DFT results

Q: What does DFT-r2SCAN give for hexagonal GdRh5 in P6/mmm, no. 191?
A: The spectral width of the indefinite-permittivity range is 0.00 eV and the mean ε2 over 800–2500 nm (interband only, no Drude term) is 59.

Task: estimate the DFT-r2SCAN result for NbIrZn in P-62m.
Answer: NN Ir–Zn separation 2.62 Å and NN Nb–Ir separation 2.72 Å

Q: What does DFT-r2SCAN give for Sc3NiRu2 in Cmmm?
A: The free-carrier plasma energy without interband screening is 5.20 eV, the lowest principal unscreened plasma frequency is 5.00 eV, the ħω of the lowest plasmon is 11.69 eV, the solar absorptivity of the opaque material is 43 %, the daylight transmittance of a 10 nm film is 34 % and the spectral width of the indefinite-permittivity range is 0.00 eV.

Task: estimate the DFT-r2SCAN result for orthorhombic CoPTa in Pnma, no. 62.
Answer: bulk modulus B_0 265 GPa

Q: What does DFT-r2SCAN give for orthorhombic Ca2IrO4 in Pbca, no. 61?
A: The ratio of bulk modulus to shear modulus is 3.29, the longitudinal sound velocity is 5.66 km s⁻¹, the S-wave velocity V_S is 2.63 km s⁻¹, the average sound velocity is 2.96 km s⁻¹, the θ_D is 379 K and the minimum lattice thermal conductivity κ_min is 1.1 W/(m·K).

Q: What does r2SCAN+U give for monoclinic F4MgO4V3 in Pm, no. 6?
A: The EFG tensor eigenvalue V_zz for Mg is 0.87 ×10²¹ V/m², the asymmetry parameter of the electric field gradient at Mg is 0.16, the unsigned quadrupole coupling constant (QCC) of Mg is 4.21 MHz and the maximum magnesium nuclear quadrupole resonance (NQR) frequency is 1.26 MHz.

Q: What does DFT-r2SCAN give for cubic AlMo4Se8 in F-43m, no. 216?
A: The rate of change of the band gap with pressure is -15.7 meV/GPa, the calculated volumetric deformation potential of the energy gap is 1.32 eV, the calculated slope of the minimum direct gap vs. ln(V/V_0) is 0.94 eV, the log-log slope of magnetic moment versus volume is 0.59 and the bulk modulus −V(∂P/∂V) is 83.7 GPa.

Task: estimate the DFT-r2SCAN result for monoclinic LiN4Ta2U in P2/m, no. 10.
Answer: mean atomic volume 11 Å^3/atom